DFT results

MgCuP (space group P63/mmc), gallium dopant on a magnesium site, doped with 25% gallium by SCAN+rVV10 → near-Fermi-level density of states (DOS, window half-width ≈ 0.4 eV) 0.169 states/eV per atom
gamma-InSe (space group R3m), chromium dopant on a selenium site (site 2 of 2), substitution level 1/14 by MGGAC → net spin magnetic moment per cell 4 μB, largest on-site spin moment 4.101 μB
Zr8CN2 (space group C2/m) by GGA-PBEsol → volume 17.4 A^3/atom
Hg3ZnSe2Te2(11-20) surface (space group R3m), 11.0 Å thick layer by HISS → calculated band gap 1.44 eV
Pt2AuCu9 (space group P4/mmm), neutral platinum on the copper site (site 4 of 4), vs. pure elements, 48 atoms/cell by HSE (remark: doubtful: it includes the strain energy of another functional's geometry) → E_f 0.16 eV
GaAl2P3 (space group Cmc21) by HISS+SOC → calculated direct band gap 2.926 eV
Bi2AsS2(010) surface (space group C2/m), 4.0 Å thick layer by GGA-PBEsol → calculated direct band gap 1.032 eV
TiMnRuAl (space group F-43m) by GGA-PBEsol → volume 13.3 A^3/atom
Li2H6PtO6 (space group P-3), two-dimensional crystal, 2L by rev-vdW-DF2 → energy of cleavage 0.71 J m-2
PtAgCu6 (space group P4/mmm) by HSEsol → near-Fermi-level density of states (DOS, window half-width ≈ 0.4 eV) 0.181 states/eV per atom
Sc3InAl4N8 (space group Cm), neutral indium on the scandium site (site 3 of 3), cell size N_atoms = 32 by r²SCAN → average outward displacement of the defect's nearest neighbors 0.044 Å, maximum change in position of a host atom 0.055 Å
Fe2Pd8Al (space group C2/m) by MACE-MPA-0 (machine-learned potential) → volume 14.8 A^3/atom
CsNa2H2F (space group Immm), neutral sodium vacancy, cell size N_atoms = 30 by BEEF-vdW (remark: doubtful: the moment doesn't fit the electron count, so bands are partly filled on this k-mesh) → net spin magnetic moment per cell 0.835 μB, largest on-site spin moment 0.047 μB
UOS (space group P4/nmm), chlorine dopant on a sulfur site, substitution level 1/8 by GGA-PBEsol → length of lattice vector a 3.755 Å, c-axis length 6.641 Å, ⟨d⟩ from the doped site to its 13 NNs 3.039 Å, relative variation of the volume per atom 1.114 %
SnSe (space group I4/m) by mBEEF → calculated band gap 1.51 eV [expt.: SnSe (orthorhombic distorted rocksalt): band gap = 0.9 eV]
AmCl3 (space group P63/m) by r²SCAN (remark: doubtful: it includes the strain energy of another functional's geometry) → formation energy -2.29 eV/atom [expt.: formation enthalpy = -251.3 kcal/mol, or -2.724 eV/atom (298 K)]